Computed values

Compound	System	Theory	R(P-Ga) in the transition-state geometry, new bond [Å]	R(H-As) in the transition-state geometry, new bond [Å]	d(P–H) at the TS (bond cleaved) [Å]	Lower limit of the transition-state imaginary frequency [cm^-1]
adsorbate-free GaAs(110)	reaction PH3(g) → PH2* + H* (dissociative adsorption; PH2 goes to the Ga atom and H to the As atom) at two bonded surface atoms (bare Ga and bare As), 1.35 nm² supercell	r2SCAN+rVV10	2.37	1.74	1.83	865